Relaxed structures from a DFT study of Zn on Al's site at the Sb core of the 30° Shockley partial in AlSb (F-43m)

They can include metastable forms and reference structures, such as a clean host or a free molecule. Learned potentials proposed many of the starting structures, and made any amorphous part.

The defect in the dipole's cell (Al287Sb288Zn), relaxed in r2SCAN:
576
Lattice="23.3494 -21.4254 1.0394 22.1577 21.4254 -0.9375 0 0 17.4789" pbc="T T T"
Sb 13.61 10.249 -0.402
Al 16.151 11.129 -0.266
Al 31.294 11.144 -0.328
Sb 18.724 6.679 -0.216
Sb 26.308 6.669 -0.18
Al 21.252 7.559 -0.179
Al 28.823 7.556 -0.237
Sb 21.226 10.236 -0.194
Sb 28.79 10.227 -0.242
Al 23.751 11.122 -0.188
Sb 16.182 13.813 -0.236
Al 18.72 14.697 -0.16
Al 26.272 14.689 -0.181
Al 26.382 3.996 -0.118
Sb 23.754 13.798 -0.149
Sb 18.791 17.376 -0.065
Sb 26.299 17.364 -0.095
Al 23.997 0.433 0.039
Al 21.33 18.283 -0.04
Sb 14.093 -0.487 0.103
Al 16.539 0.438 0.053
Al 14.149 -3.139 0.31
Al 29.27 -3.117 0.254
Sb 31.912 -7.559 0.421
Sb 34.464 -3.909 0.416
Al 11.687 -6.853 0.502
Al 34.444 -6.614 0.523
Sb 11.718 -4.228 0.509
Sb 9.138 -7.628 0.642
Al 6.646 -3.148 0.772
Al 37.023 -3.067 0.909
Sb 6.683 -0.458 0.944
Al 4.243 0.487 1.052
Sb 44.9 -0.461 1.167
Al 42.401 0.448 1.235
Sb 4.61 3.144 1.32
Sb 37.195 -0.407 1.374
Al 7.185 4.008 1.388
Sb 7.24 6.689 1.495
Al 37.579 4.081 1.617
Sb 37.622 6.742 1.66
Al 9.793 7.548 1.697
Sb 12.434 3.061 1.808
Sb 35.073 3.256 1.812
Al 32.586 7.621 1.807
Sb 32.568 10.28 1.832
Al 12.343 11.171 1.758
Al 14.958 3.993 1.938
Sb 14.906 6.676 1.861
Sb 30.094 6.679 1.939
Sb 17.427 10.244 1.932
Sb 10.432 -0.668 1.99
Al 30.158 4.003 2.005
Sb 22.523 6.671 2.014
Al 17.44 7.563 1.955
Al 25.043 7.556 2.006
Sb 25.011 10.23 1.994
Al 19.959 11.127 1.989
Al 27.53 11.115 1.951
Sb 19.976 13.807 2.028
Sb 27.522 13.786 1.986
Al 22.504 14.697 2.046
Sb 32.742 -0.453 2.119
Sb 20.069 3.113 2.063
Sb 27.652 3.107 2.07
Al 22.591 3.996 2.079
Sb 22.56 17.375 2.141
Al 25.084 18.282 2.116
Sb 25.302 -0.458 2.219
Al 12.833 0.428 2.231
Al 20.236 0.443 2.245
Al 27.813 0.435 2.181
Sb 17.733 -0.45 2.29
Sb 20.402 -18.297 2.396
Al 22.922 -17.389 2.356
Sb 22.995 -14.713 2.443
Al 22.992 -6.687 2.449
Sb 22.929 -4.014 2.375
Al 17.874 -3.121 2.407
Al 25.45 -3.129 2.381
Al 17.974 -13.803 2.507
Al 25.525 -13.823 2.452
Sb 17.979 -11.133 2.535
Sb 25.549 -11.145 2.483
Al 28.083 -10.261 2.53
Al 20.496 -10.246 2.485
Sb 20.472 -7.574 2.466
Sb 28.074 -7.582 2.5
Sb 15.378 -4.038 2.501
Sb 30.565 -4.011 2.48
Al 33.09 -3.077 2.533
Al 15.423 -6.706 2.554
Al 30.606 -6.688 2.581
Al 10.405 -3.273 2.618
Al 35.055 0.718 2.625
Sb 33.165 -11.178 2.689
Al 12.936 -10.285 2.677
Sb 12.922 -7.624 2.711
Sb 35.715 -7.555 2.739
Al 7.875 -6.752 2.841
Sb 7.89 -4.091 2.906
Al 38.263 -6.702 2.978
Al 8.168 0.451 3.002
Sb 38.324 -4.021 3.07
Al 40.886 -3.144 3.166
Sb 3.074 -0.46 3.244
Al 0.585 0.46 3.305
Sb 41.152 -0.473 3.401
Al 38.653 0.4 3.511
Sb 8.502 3.08 3.561
Sb 38.803 3.102 3.753
Al 11.085 3.903 3.928
Sb 11.074 6.611 3.911
Al 36.367 7.612 3.864
Al 33.869 4.179 4.007
Sb 33.829 6.818 3.999
Al 13.608 7.548 4.023
Sb 13.61 10.246 3.968
Al 31.309 11.142 4.038
Al 28.831 7.568 4.128
Sb 28.797 10.24 4.126
Al 16.148 11.134 4.106
Sb 16.172 13.82 4.138
Sb 16.25 3.109 4.17
Sb 31.426 3.106 4.178
Al 18.783 3.995 4.23
Al 26.384 3.998 4.248
Sb 18.719 6.673 4.156
Sb 26.317 6.672 4.187
Al 21.249 7.558 4.192
Sb 21.228 10.236 4.175
Al 23.754 11.125 4.182
Sb 23.766 13.804 4.219
Al 18.711 14.698 4.215
Al 26.289 14.698 4.187
Al 31.521 0.41 4.329
Sb 23.872 3.109 4.273
Sb 18.771 17.377 4.318
Sb 26.344 17.378 4.27
Al 21.308 18.281 4.337
Sb 21.54 -0.454 4.417
Sb 29.021 -0.46 4.411
Al 16.403 0.442 4.441
Al 24.041 0.438 4.396
Sb 24.165 -18.288 4.538
Al 19.146 -17.398 4.596
Al 26.705 -17.385 4.551
Sb 26.783 -14.708 4.642
Al 21.735 -13.821 4.635
Sb 24.26 -7.579 4.643
Sb 19.152 -4.019 4.586
Sb 26.731 -4.022 4.588
Al 21.661 -3.125 4.553
Al 29.256 -3.123 4.63
Sb 13.874 -0.472 4.557
Sb 19.216 -14.719 4.676
Al 29.325 -13.825 4.708
Sb 21.753 -11.144 4.668
Sb 29.361 -11.141 4.729
Al 16.723 -10.255 4.733
Al 24.278 -10.255 4.664
Sb 16.701 -7.588 4.722
Al 19.211 -6.69 4.655
Al 26.789 -6.697 4.671
Al 14.101 -3.139 4.673
Sb 14.215 -11.159 4.83
Al 31.902 -10.252 4.848
Sb 31.916 -7.556 4.79
Sb 34.483 -3.907 4.78
Al 11.629 -6.691 4.879
Al 34.451 -6.614 4.889
Sb 11.591 -3.998 4.894
Sb 9.132 -7.617 5.012
Al 6.714 -3.154 5.136
Sb 6.975 -0.471 5.246
Al 35.114 0.717 5.238
Al 37.064 -3.1 5.258
Al 4.449 0.455 5.378
Sb 44.818 -0.461 5.566
Al 42.321 0.451 5.644
Sb 37.43 -0.474 5.722
Sb 4.641 3.129 5.679
Al 7.203 4.001 5.743
Sb 7.25 6.685 5.852
Al 37.605 4.083 5.956
Sb 37.63 6.744 6.03
Sb 35.116 3.233 6.137
Al 9.8 7.544 6.061
Al 12.343 11.172 6.128
Sb 12.397 3.046 6.213
Sb 14.895 6.661 6.238
Al 32.58 7.631 6.21
Sb 32.566 10.288 6.216
Al 14.944 3.974 6.326
Al 30.148 4.009 6.343
Sb 30.088 6.684 6.308
Al 17.434 7.554 6.326
Sb 17.424 10.237 6.299
Al 27.53 11.111 6.322
Sb 20.079 3.114 6.432
Sb 27.644 3.108 6.44
Al 22.599 3.997 6.448
Sb 22.526 6.672 6.382
Al 25.047 7.555 6.372
Sb 25.011 10.229 6.362
Al 19.958 11.122 6.357
Sb 19.981 13.802 6.393
Sb 27.517 13.782 6.362
Al 22.509 14.697 6.411
Sb 32.96 -0.393 6.474
Sb 22.57 17.375 6.498
Al 25.095 18.287 6.47
Sb 17.761 -0.456 6.591
Sb 25.274 -0.462 6.611
Al 20.259 0.444 6.575
Al 27.772 0.435 6.582
Al 22.909 -17.387 6.731
Sb 20.385 -18.295 6.771
Sb 22.989 -14.711 6.815
Al 25.518 -13.814 6.824
Sb 20.471 -7.575 6.844
Al 22.991 -6.69 6.824
Sb 15.38 -4.039 6.841
Sb 22.927 -4.017 6.753
Sb 30.59 -3.987 6.844
Al 17.88 -3.127 6.758
Al 25.447 -3.132 6.755
Al 12.671 0.425 6.799
Al 17.981 -13.802 6.875
Sb 17.982 -11.134 6.911
Sb 25.549 -11.137 6.853
Al 28.085 -10.252 6.903
Al 20.498 -10.247 6.859
Sb 28.083 -7.571 6.87
Al 15.429 -6.71 6.907
Al 30.618 -6.671 6.948
Al 33.121 -3.042 6.889
Al 12.937 -10.289 7.014
Sb 12.926 -7.629 7.008
Sb 33.168 -11.182 7.055
Sb 35.71 -7.554 7.112
Al 7.871 -6.763 7.221
Al 10.38 -3.277 7.198
Sb 7.867 -4.104 7.314
Al 38.257 -6.699 7.359
Sb 38.305 -4.015 7.468
Sb 3.128 -0.453 7.534
Al 40.864 -3.134 7.55
Al 0.63 0.46 7.62
Al 8.007 0.485 7.561
Sb 10.375 -0.661 7.814
Sb 41.056 -0.456 7.825
Al 38.549 0.474 7.971
Sb 8.467 3.115 7.955
Sb 38.785 3.149 8.138
Al 36.363 7.619 8.231
Al 11.066 3.92 8.331
Sb 11.065 6.623 8.287
Sb 13.61 10.249 8.337
Al 33.868 4.058 8.35
Sb 33.854 6.729 8.357
Al 13.604 7.552 8.397
Al 31.295 11.143 8.411
Sb 16.273 3.112 8.543
Sb 31.391 3.135 8.536
Sb 18.727 6.683 8.525
Al 28.824 7.556 8.502
Sb 21.228 10.238 8.546
Sb 28.791 10.228 8.498
Al 16.152 11.129 8.474
Sb 16.182 13.813 8.503
Al 31.606 0.472 8.617
Sb 23.869 3.106 8.647
Al 18.796 4.008 8.599
Al 26.383 3.997 8.621
Sb 26.309 6.67 8.56
Al 21.255 7.562 8.561
Al 23.753 11.123 8.552
Sb 23.756 13.8 8.591
Al 18.721 14.697 8.579
Al 26.275 14.691 8.559
Sb 26.303 17.367 8.643
Sb 29.099 -0.45 8.746
Sb 18.792 17.376 8.674
Al 21.33 18.283 8.7
Sb 21.492 -0.452 8.796
Al 24.002 0.434 8.778
Al 16.573 0.452 8.786
Sb 24.177 -18.288 8.897
Al 26.717 -17.388 8.907
Al 21.646 -3.124 8.923
Sb 14.117 -0.486 8.869
Al 19.145 -17.392 8.975
Sb 26.788 -14.711 9.001
Al 21.734 -13.819 9.009
Sb 21.757 -11.143 9.039
Al 24.282 -10.252 9.037
Sb 24.268 -7.576 9.014
Al 19.197 -6.687 9.026
Al 26.796 -6.69 9.04
Sb 19.134 -4.014 8.958
Sb 26.743 -4.014 8.956
Al 14.148 -3.166 9.042
Al 29.271 -3.117 8.993
Sb 19.215 -14.714 9.05
Al 29.332 -13.836 9.073
Sb 29.362 -11.149 9.096
Al 16.71 -10.254 9.102
Sb 16.683 -7.583 9.094
Sb 14.192 -11.136 9.202
Al 31.901 -10.254 9.214
Sb 31.911 -7.558 9.159
Al 11.689 -6.861 9.244
Sb 34.463 -3.909 9.155
Al 34.444 -6.614 9.262
Sb 11.714 -4.233 9.255
Sb 9.138 -7.628 9.383
Al 6.65 -3.147 9.515
Al 37.023 -3.067 9.648
Sb 6.706 -0.455 9.68
Al 4.257 0.487 9.788
Sb 44.9 -0.461 9.907
Al 42.401 0.449 9.975
Sb 37.194 -0.407 10.113
Sb 4.614 3.144 10.059
Al 7.188 4.009 10.14
Sb 7.241 6.692 10.234
Al 37.579 4.082 10.357
Sb 37.622 6.743 10.4
Al 9.793 7.553 10.438
Al 32.587 7.622 10.546
Al 12.344 11.172 10.498
Sb 12.437 3.065 10.569
Sb 35.073 3.257 10.551
Sb 14.908 6.679 10.605
Sb 32.569 10.282 10.573
Sb 10.453 -0.663 10.741
Al 14.963 3.997 10.695
Al 30.159 4.004 10.745
Sb 30.094 6.68 10.679
Al 17.442 7.565 10.697
Al 25.045 7.557 10.745
Sb 17.428 10.246 10.672
Sb 25.013 10.231 10.733
Al 19.96 11.128 10.728
Al 27.531 11.117 10.691
Sb 27.523 13.788 10.726
Sb 20.073 3.115 10.807
Sb 27.652 3.108 10.81
Al 22.594 3.998 10.82
Sb 22.524 6.672 10.754
Sb 19.978 13.808 10.768
Al 22.506 14.698 10.786
Sb 32.742 -0.453 10.859
Al 27.812 0.435 10.921
Sb 22.562 17.376 10.88
Al 25.087 18.283 10.856
Sb 25.302 -0.458 10.96
Sb 17.735 -0.447 11.031
Al 12.853 0.436 11.012
Al 20.237 0.444 10.98
Sb 20.402 -18.297 11.136
Al 22.922 -17.389 11.096
Sb 22.929 -4.013 11.116
Al 17.874 -3.12 11.142
Al 25.451 -3.129 11.121
Sb 22.995 -14.714 11.183
Al 17.974 -13.803 11.248
Al 25.525 -13.823 11.192
Sb 25.549 -11.145 11.223
Al 20.496 -10.246 11.226
Sb 20.472 -7.573 11.208
Sb 28.074 -7.582 11.24
Al 22.992 -6.687 11.19
Sb 15.377 -4.033 11.242
Sb 30.565 -4.011 11.22
Sb 17.979 -11.133 11.276
Al 28.083 -10.261 11.271
Al 15.423 -6.703 11.289
Al 30.606 -6.688 11.32
Al 33.09 -3.077 11.272
Sb 33.165 -11.175 11.425
Al 12.936 -10.281 11.418
Al 10.409 -3.275 11.373
Al 35.054 0.718 11.364
Sb 12.921 -7.62 11.457
Sb 35.715 -7.554 11.478
Al 7.877 -6.751 11.583
Sb 7.892 -4.088 11.648
Al 38.264 -6.702 11.717
Sb 38.324 -4.02 11.809
Al 8.177 0.461 11.751
Al 40.886 -3.144 11.905
Sb 3.083 -0.46 11.98
Al 0.591 0.459 12.042
Sb 41.151 -0.473 12.14
Al 38.653 0.401 12.25
Sb 8.516 3.089 12.304
Sb 38.803 3.102 12.493
Sb 11.073 6.623 12.645
Al 36.367 7.614 12.604
Al 11.104 3.917 12.708
Al 33.869 4.18 12.746
Sb 33.829 6.819 12.738
Sb 13.611 10.251 12.707
Al 13.607 7.554 12.767
Al 16.149 11.136 12.846
Al 31.31 11.146 12.778
Sb 16.248 3.107 12.92
Sb 31.426 3.107 12.917
Sb 18.72 6.674 12.897
Sb 26.318 6.673 12.927
Al 21.249 7.559 12.932
Al 28.832 7.57 12.868
Sb 21.229 10.237 12.915
Sb 28.798 10.242 12.865
Al 23.754 11.126 12.921
Sb 16.173 13.822 12.877
Al 26.289 14.699 12.928
Sb 23.872 3.109 13.014
Al 18.777 3.996 12.972
Al 26.384 3.998 12.988
Sb 23.767 13.805 12.959
Al 18.712 14.699 12.954
Sb 26.345 17.379 13.01
Al 24.036 0.437 13.136
Al 31.521 0.41 13.069
Sb 18.772 17.378 13.057
Al 21.309 18.281 13.076
Sb 21.533 -0.452 13.157
Sb 29.02 -0.46 13.151
Al 16.377 0.432 13.174
Sb 24.167 -18.288 13.277
Al 19.146 -17.397 13.335
Al 26.707 -17.386 13.291
Sb 19.147 -4.015 13.327
Sb 26.731 -4.022 13.329
Al 21.657 -3.124 13.291
Sb 13.865 -0.448 13.329
Sb 19.216 -14.718 13.416
Sb 26.785 -14.709 13.381
Al 21.735 -13.821 13.375
Sb 21.753 -11.143 13.408
Al 24.278 -10.255 13.404
Sb 24.26 -7.579 13.384
Al 19.208 -6.686 13.394
Al 26.789 -6.697 13.411
Al 14.101 -3.1 13.405
Al 29.256 -3.123 13.37
Al 29.328 -13.826 13.451
Sb 29.362 -11.142 13.468
Al 16.721 -10.25 13.472
Sb 16.697 -7.582 13.462
Sb 31.917 -7.556 13.529
Sb 34.483 -3.906 13.52
Sb 14.215 -11.157 13.571
Al 31.903 -10.251 13.587
Al 11.628 -6.672 13.623
Al 34.451 -6.613 13.629
Sb 11.594 -3.979 13.651
Sb 9.134 -7.613 13.753
Al 6.716 -3.152 13.88
Al 37.065 -3.1 13.998
Sb 6.981 -0.471 13.99
Al 35.113 0.717 13.979
Al 4.456 0.455 14.118
Sb 44.821 -0.461 14.302
Al 42.323 0.451 14.382
Sb 4.643 3.128 14.418
Sb 37.43 -0.474 14.461
Al 7.207 3.994 14.488
Sb 7.254 6.681 14.592
Al 37.605 4.084 14.695
Sb 37.631 6.744 14.769
Al 9.802 7.548 14.8
Sb 12.388 3.014 14.94
Sb 35.116 3.234 14.876
Al 32.58 7.632 14.949
Al 12.343 11.174 14.867
Sb 14.898 6.663 14.976
Sb 30.088 6.685 15.048
Sb 17.425 10.239 15.038
Sb 32.566 10.289 14.956
Al 14.9 3.972 15.059
Al 30.148 4.009 15.082
Sb 22.525 6.671 15.122
Al 17.431 7.557 15.065
Al 25.045 7.554 15.111
Sb 25.01 10.227 15.102
Al 19.959 11.124 15.096
Al 27.528 11.11 15.062
Sb 19.981 13.803 15.133
Sb 27.515 13.78 15.102
Sb 32.96 -0.393 15.213
Sb 20.075 3.113 15.172
Sb 27.644 3.108 15.18
Al 22.595 3.996 15.188
Al 22.509 14.697 15.15
Sb 22.57 17.376 15.238
Al 25.095 18.288 15.21
Sb 17.747 -0.45 15.332
Al 20.245 0.442 15.315
Al 27.77 0.435 15.322
Sb 25.27 -0.462 15.35
Sb 20.386 -18.295 15.51
Al 22.91 -17.388 15.47
Sb 22.924 -4.015 15.492
Al 17.868 -3.119 15.498
Al 25.444 -3.131 15.494
Zn 12.666 0.438 15.54
Sb 22.99 -14.711 15.554
Al 17.98 -13.8 15.614
Al 25.519 -13.815 15.563
Sb 17.98 -11.131 15.65
Sb 25.55 -11.137 15.592
Al 28.086 -10.252 15.642
Al 20.497 -10.245 15.598
Sb 20.469 -7.572 15.583
Sb 28.084 -7.571 15.609
Al 15.425 -6.696 15.645
Al 22.989 -6.688 15.563
Sb 15.369 -4.027 15.578
Sb 30.59 -3.988 15.584
Al 33.122 -3.043 15.629
Sb 12.924 -7.624 15.747
Al 30.619 -6.672 15.688
Sb 33.167 -11.179 15.794
Al 12.936 -10.284 15.753
Sb 35.711 -7.553 15.851
Al 7.868 -6.762 15.961
Al 10.367 -3.233 15.955
Al 38.257 -6.698 16.099
Sb 7.867 -4.107 16.055
Sb 38.306 -4.014 16.208
Al 40.864 -3.134 16.289
Sb 3.126 -0.452 16.27
Al 8.021 0.457 16.318
Al 0.63 0.46 16.357
Sb 10.4 -0.629 16.554
Sb 41.057 -0.456 16.563
Al 38.55 0.474 16.71
Sb 8.466 3.101 16.695
Sb 38.786 3.149 16.877
Al 11.069 3.919 17.029
Sb 11.062 6.624 17.026
Al 36.363 7.62 16.97
Al 33.868 4.059 17.09
Sb 33.854 6.73 17.096
Al 13.6 7.551 17.131
Sb 16.26 3.103 17.268
Sb 31.391 3.135 17.275
Al 18.779 4.002 17.334
Al 31.606 0.472 17.356
Sb 23.868 3.106 17.386
Sb 21.486 -0.451 17.536
Sb 29.098 -0.45 17.485
Sb 24.177 -18.289 17.636
Al 26.716 -17.389 17.645
Al 19.145 -17.391 17.714
Sb 26.789 -14.711 17.74
Al 21.735 -13.819 17.747
Sb 19.128 -4.011 17.695
Sb 26.742 -4.014 17.695
Al 21.642 -3.123 17.662
Sb 19.215 -14.714 17.789
Al 29.334 -13.837 17.81
Sb 29.363 -11.15 17.835
Sb 21.757 -11.142 17.777
Al 24.282 -10.252 17.775
Al 16.709 -10.249 17.841
Sb 16.68 -7.578 17.831
Sb 24.267 -7.576 17.752
Al 19.194 -6.684 17.765
Al 26.796 -6.69 17.779
Sb 14.192 -11.136 17.939
Al 31.901 -10.256 17.955
